Simulation summary

Task: estimate the PBE+D3(BJ) result for Ag$_7$In$_3$ in P3m1.
Answer: density of states within about 0.2 eV of the Fermi energy 0.347 states/eV per atom